Simulation summary

rhombohedral La<sub>2</sub>PbSnO<sub>6</sub> in R-3 (+2% isotropic strain within the (0001) plane) was studied in LDA, where its energy relative to the unstrained cell equals 10.99 meV/atom and its mean in-plane stress, positive in tension equals 5.654 GPa.
Within PBEsol, monoclinic InGa<sub>3</sub>PAs<sub>3</sub> in Pm (ε_[010] = -2.25%, uniaxial) is found to have an energy relative to the unstrained cell of 4.079 meV/atom and a uniaxial stress, positive in tension of -2.449 GPa.
Within PBE, monoclinic LuGa<sub>2</sub>AlO<sub>6</sub> in Cm (-3% isotropic strain within the (001) plane) is found to have an energy relative to the unstrained cell of 19.68 meV/atom and a mean in-plane stress, positive in tension of -8.811 GPa.
Within LDA, CuAu-ordered GaInP<sub>2</sub> in P-4m2 ((001) plane strained biaxially by +2.4%, remaining dimensions unchanged) is found to have an energy relative to the unstrained cell of 13.36 meV/atom and a mean in-plane stress, positive in tension of 3.859 GPa.